Calculated properties

GaAs (gallium(III) arsenide), arsenic–gallium divacancy (VAs–VGa), charge -1, spin 1/2, about Cs symmetry, nucleus: As with 4 Ga at 2.45 to 2.47 Å, 2.47 Å from the atom with the most spin; DD-PBE0 on HSE06 geometries (remark: this charge is never the stable one); eQV_zz/h at the ⁷⁵As nucleus -17.9 MHz; integrated spin magnetization in the atom's Voronoi volume 0.054 electrons
aqueous conversion of [Zr(SO3)(OH)2(H2O)4] (dodecahedral, singlet, ligand bound by 2 O) to [Zr(SO3)(OH)2(H2O)3] (pentagonal bipyramidal, singlet, ligand bound by 2 O), balanced by liquid water; ligand, in any protonation state: sulfite; r²SCAN-D4/SMD//B3LYP-D4 with no outer waters (remark: not checked against measurements); standard Gibbs energy change at 25 °C -21.7 kJ/mol
amorphous Ta₂O₅ with 4.7 OH/nm², reaction O-H* + Ru(EtCp)2 → O-Ru(EtCp)* + EtCpH (Ru(EtCp)2 = bis(ethylcyclopentadienyl)ruthenium) at a full inhibitor layer of butanethiol (bound by BuSH + OH* → C4H9S* + H2O; 3.1 per nm²), lateral cell area: 1.27 nm²; optB88-vdW//r²SCAN+rVV10 (remark: not checked against measurements; one patch of a glass that a learned potential made; the separated products may be too high; the slab has a lower form); ΔE, separated reactants → separated products 0.77 eV
appearance of O⁺ from gaseous OsOF₃ under electron impact (co-products: OsF₃ + 2 e⁻); r²SCAN-D4//ωB97X-D3(BJ) (remark: not checked against measurements); thermochemical reaction threshold ΔE(0 K) 19.46 eV
[Ga(H₃SiO₄)(OH)(H₂O)₄]⁺(aq), octahedral, singlet, ligand bound by 1 O, protonated at O ×3; ligand, in any protonation state: silicate; ωB97M-V/SMD//B3LYP-D4 with 12 explicit outer waters; Σq_IAO(outer H2O) 0.49 e
the gas-phase reaction MoF5(OMe) → MoF5 + OMe; PBE0-D3(BJ) (remark: not checked against measurements); ΔH_diss(298 K) of the bond 249.3 kJ/mol; reaction entropy ΔSr (298 K, 1 bar) 181 J/(mol K)
gaseous PhNHMe, name: N-methylaniline; ωB97X-D3(BJ); zero-point energy EZP 3.997 eV
amorphous 3:1:2 indium-gallium-zinc oxide, O atom (bonded to 3 In at 2.04 to 2.16 Å), pristine structure from quench run 4; r2SCAN (remark: such values missed their lab check; a learned potential made the glass); ¹⁷O quadrupolar coupling constant C_Q 5.02 MHz; electric-field-gradient (EFG) asymmetry η 0.36